First-principles data

Formula & Space group & System & Functional & Remark & Result \\
\hline
La3Cu4P4O2 & I4/mmm & r2SCAN structure & DFT-PBEsol & - & ballistic conductance per area (across the (001) plane) 0.0657 ×10¹⁵ S/m²; ballistic conductance per area (across the (100) plane) 0.297 ×10¹⁵ S/m²; ballistic conductance per area (across the (110) plane) 0.263 ×10¹⁵ S/m²; ballistic conductance per area (across the (101) plane) 0.295 ×10¹⁵ S/m²; ballistic conductance per area (across the (111) plane) 0.262 ×10¹⁵ S/m² \\
cubic Nb₃Te & Pm3̄n & r²SCAN geometry & LAK & - & ballistic conductance per area (across the (001) plane) 0.594 ×10¹⁵ S/m²; ballistic conductance per area (across the (110) plane) 0.548 ×10¹⁵ S/m²; ballistic conductance per area (across the (111) plane) 0.549 ×10¹⁵ S/m² \\
tetragonal Sr₂Cu₆P₅ & I4/mmm & r²SCAN geometry & r²SCAN with spin–orbit coupling & - & ballistic conductance per area (across the (001) plane) 0.192 ×10¹⁵ S/m²; ballistic conductance per area (across the (100) plane) 0.262 ×10¹⁵ S/m²; ballistic conductance per area (across the (110) plane) 0.253 ×10¹⁵ S/m²; ballistic conductance per area (across the (101) plane) 0.262 ×10¹⁵ S/m²; ballistic conductance per area (across the (111) plane) 0.253 ×10¹⁵ S/m² \\
LaMgGa & P-62m & r2SCAN structure & DFT-PBEsol & - & ballistic conductance per area (across the (0001) plane) 0.0956 ×10¹⁵ S/m²; ballistic conductance per area (across the (10-10) plane) 0.0660 ×10¹⁵ S/m²; ballistic conductance per area (across the (11-20) plane) 0.0657 ×10¹⁵ S/m²; ballistic conductance per area (across the (10-11) plane) 0.0924 ×10¹⁵ S/m² \\
rhombohedral Mg₃Hg & R32 & r²SCAN geometry & DFT-HSE06 & - & ballistic conductance per area (across the (0001) plane) 0.432 ×10¹⁵ S/m²; ballistic conductance per area (across the (10-10) plane) 0.453 ×10¹⁵ S/m²; ballistic conductance per area (across the (11-20) plane) 0.448 ×10¹⁵ S/m²; ballistic conductance per area (across the (10-11) plane) 0.449 ×10¹⁵ S/m² \\
hexagonal Ru₂B₃ & P6₃/mmc & - & r²SCAN with spin–orbit coupling & not checked against measurements & ballistic conductance per area (across the (0001) plane) 0.338 ×10¹⁵ S/m²; ballistic conductance per area (across the (10-10) plane) 0.505 ×10¹⁵ S/m²; ballistic conductance per area (across the (11-20) plane) 0.537 ×10¹⁵ S/m²; ballistic conductance per area (across the (10-11) plane) 0.517 ×10¹⁵ S/m²; ballistic conductance per area (mean over all planes) 0.507 ×10¹⁵ S/m² \\
B33 TiNi & Cmcm & r2SCAN structure, axes a < c < b & DFT-PBEsol & - & ballistic conductance per area (across the (001) plane) 0.374 ×10¹⁵ S/m²; ballistic conductance per area (across the (100) plane) 0.374 ×10¹⁵ S/m²; ballistic conductance per area (across the (010) plane) 0.330 ×10¹⁵ S/m²; ballistic conductance per area (across the (110) plane) 0.372 ×10¹⁵ S/m²; ballistic conductance per area (across the (101) plane) 0.407 ×10¹⁵ S/m²; ballistic conductance per area (across the (011) plane) 0.364 ×10¹⁵ S/m² \\
CsCl-type RhZn & - & - & TASK & not checked against measurements & ballistic conductance per area (across the (001) plane) 1.06 ×10¹⁵ S/m²; ballistic conductance per area (across the (110) plane) 1.01 ×10¹⁵ S/m²; ballistic conductance per area (across the (111) plane) 1.01 ×10¹⁵ S/m²; ballistic conductance per area (mean over all planes) 1.02 ×10¹⁵ S/m² \\
orthorhombic Sc₉Ni₅Ge₈ & Immm & r2SCAN-relaxed structure, a < b < c & DFT-HSE06 & - & ballistic conductance per area (across the (001) plane) 0.151 ×10¹⁵ S/m²; ballistic conductance per area (across the (100) plane) 0.417 ×10¹⁵ S/m²; ballistic conductance per area (across the (010) plane) 0.229 ×10¹⁵ S/m²; ballistic conductance per area (across the (110) plane) 0.394 ×10¹⁵ S/m²; ballistic conductance per area (across the (101) plane) 0.413 ×10¹⁵ S/m²; ballistic conductance per area (across the (011) plane) 0.224 ×10¹⁵ S/m² \\
orthorhombic YWC₂ & Pnma & r2SCAN-relaxed structure, b < a < c & DFT-r2SCAN & - & ballistic conductance per area (across the (111) plane) 0.372 ×10¹⁵ S/m² \\
orthorhombic Zr₂Al₃ & Fdd2 & DFT-r2SCAN optimised structure, c0 < a0 < b0 & DFT-r2SCAN & - & ballistic conductance per area (across the (001) plane) 0.480 ×10¹⁵ S/m²; ballistic conductance per area (across the (100) plane) 0.357 ×10¹⁵ S/m²; ballistic conductance per area (across the (010) plane) 0.302 ×10¹⁵ S/m²; ballistic conductance per area (across the (110) plane) 0.335 ×10¹⁵ S/m²; ballistic conductance per area (across the (101) plane) 0.442 ×10¹⁵ S/m²; ballistic conductance per area (across the (011) plane) 0.457 ×10¹⁵ S/m² \\
Al6Re & Cmcm & r2SCAN structure, axes b < a < c & DFT-PBEsol & - & ballistic conductance per area (across the (001) plane) 0.317 ×10¹⁵ S/m²; ballistic conductance per area (across the (100) plane) 0.187 ×10¹⁵ S/m²; ballistic conductance per area (across the (010) plane) 0.287 ×10¹⁵ S/m²; ballistic conductance per area (across the (110) plane) 0.241 ×10¹⁵ S/m²; ballistic conductance per area (across the (101) plane) 0.243 ×10¹⁵ S/m²; ballistic conductance per area (across the (011) plane) 0.283 ×10¹⁵ S/m² \\
Nb5Sb4 & I4/m & r2SCAN structure & r²SCAN with spin–orbit coupling & - & ballistic conductance per area (across the (001) plane) 0.327 ×10¹⁵ S/m²; ballistic conductance per area (across the (100) plane) 0.267 ×10¹⁵ S/m²; ballistic conductance per area (across the (110) plane) 0.245 ×10¹⁵ S/m²; ballistic conductance per area (across the (101) plane) 0.321 ×10¹⁵ S/m²; ballistic conductance per area (across the (111) plane) 0.316 ×10¹⁵ S/m² \\
C15 LaNi₂ & - & r²SCAN geometry & DFT-PBEsol & - & ballistic conductance per area (across the (001) plane) 0.422 ×10¹⁵ S/m²; ballistic conductance per area (across the (110) plane) 0.475 ×10¹⁵ S/m²; ballistic conductance per area (across the (111) plane) 0.494 ×10¹⁵ S/m² \\
ε-Cu₃Sn & Pmmn & structure optimized with r2SCAN, axes chosen so that b > c > a & LAK & - & ballistic conductance per area (across the (111) plane) 0.778 ×10¹⁵ S/m² \\
CrB-type YGe & - & DFT-r2SCAN optimised structure, c0 < a0 < b0 & DFT-HSE06 & - & ballistic conductance per area (across the (111) plane) 0.494 ×10¹⁵ S/m² \\